Q: What does PET-OMat-S (machine-learned potential) give for ScHfRh6 in #123?
A: The volume is 15.2 Å³/atom.

Task: estimate the MACE-MPA-0 (machine-learned potential) result for a neutral missing Rh atom (v_Rh) (14-fold site) in MgMn2Rh3 in #123 (24-atom host supercell, chemical potentials taken from the elemental phases).
Answer: formation energy 1.87 eV

Task: estimate the DFT-r2SCAN result for CoPt2Ni (11-20) in #166 (12.0-Å-thick slab).
Answer: mean distance to the nearest neighbour 2.564 Å, distance between the film's outermost nuclei 10.68 Å and shortest distance between two atoms 2.412 Å

Q: What does r2SCAN+rVV10 give for In substituting for Ti in Ti2MnSe6 in C2/m (1 in 6)?
A: The substitution energy is 3.06 eV.

Task: estimate the MACE-MPA-0 (machine-learned potential) result for RuSbAs in #14.
Answer: bulk modulus 127 GPa

Q: What does r2SCAN+D3(BJ) give for an atomically thin sheet of Nb3WSe8 in #8 (1-layer)?
A: The cleavage energy is 0.47 J/m2.

Task: estimate the TM result for Zr incorporated on the Ca sublattice (Zr_Ca) in BaCaMg in #12 (1/12 substitution).
Answer: density of states within about 0.4 eV of the Fermi level 1.313 states/eV per atom

Q: What does OFR2 give for Fe3Ni3Pt8In2 in #42?
A: The net magnetic moment is 0.83 μB/atom.

Q: What does vdW-DF2 give for In2Ga3As3Sb2 in #8 (remark: doubtful: it includes the strain energy of another functional's geometry)?
A: The formation energy is -0.13 eV/atom.

Q: What does DFT-PBEsol give for Zr incorporated on the In sublattice (Zr_In) in B1 indium arsenide (1/16 substitution) (remark: doubtful)?
A: The substitution energy is -1.53 eV.

Task: estimate the DFT-HSE06 result for the (010) surface of Sc2Te3 in C2/m (6.1 Å film).
Answer: surface energy 0.38 J/m2

Task: estimate the SevenNet-l3i5 (machine-learned potential) result for a neutral He interstitial in Ca5Ga2Al in Fmmm (32-atom cell, from the pure elements).
Answer: formation energy -0.68 eV

Q: What does DFT-r2SCAN give for a neutral missing N atom (v_N) in MnFe2ZnN in #123 (30-atom host supercell, chemical potentials taken from the elemental phases)?
A: The formation energy is 1.20 eV.

Task: estimate the DFT-HSE06 result for Sb incorporated on the P sublattice (Sb_P) (site 2 of 3) in Ga7NP3As3 in #8 (1/9 substitution) (remark: doubtful: the cells may differ in a second way, such as a distortion that only some of them made, so their differences needn't come from the stated change).
Answer: substitution energy -0.30 eV

Q: What does DFT (LDA) give for Zr4NiCu in I422?
A: The density of states within about 0.4 eV of the Fermi level is 1.213 states/eV per atom.

Task: estimate the DFT-r2SCAN result for Ga substituting for Pt in HfIrPtNi in Pmmm (1 in 8).
Answer: density of states within about 0.4 eV of the Fermi level 0.428 states/eV per atom, spin polarisation near the Fermi level -27.58 %, net spin moment of the cell 2.889 μB and largest spin moment on one atom 0.324 μB

Task: estimate the PET-OMAD-S (machine-learned potential) result for Y5CuGa4 in #123.
Answer: formation energy -0.56 eV/atom

Task: estimate the DFT-r2SCAN result for As incorporated on the O sublattice (As_O) (2-fold site) in palmierite-type Ba3Nb2O8 (1/16 substitution).
Answer: net spin moment of the cell 1 μB and largest spin moment on one atom 0.405 μB

Task: estimate the DFT-r2SCAN result for the (001) surface of monoclinic wolframite-type CuWO4 in P2/c (5.0 Å film) (remark: not the ground state).
Answer: electron affinity 6.54 eV

Q: What does r2SCAN+D3(BJ) give for an atomically thin sheet of Ta3WSe8 in #8 (2 layers thick)?
A: The computed band gap is 0.00 eV.

Q: What does DFT-r2SCAN give for Ti8CoRhAl6 in P1 (remark: doubtful: it includes the strain energy of another functional's geometry)?
A: The energy of mixing from Ti4CoAl3 and Ti4RhAl3 in the Cm structure is 1.366 meV/atom.

Q: What does r2SCAN+D3(BJ)-ATM give for Al incorporated on the Ga sublattice (Al_Ga) in In3GaAs4 in #38 (1/4 substitution)?
A: The substitution energy is -0.36 eV.

Task: estimate the DFT-HSE06 result for Y3Ag2In (101) in #123 (10.3-Å-thick slab).
Answer: density of states within about 0.2 eV of the Fermi level 0.792 states/eV per atom

Task: estimate the DFT-HSE06 result for Ba2Sr2HfTiS8 in #38.
Answer: formation energy -1.98 eV/atom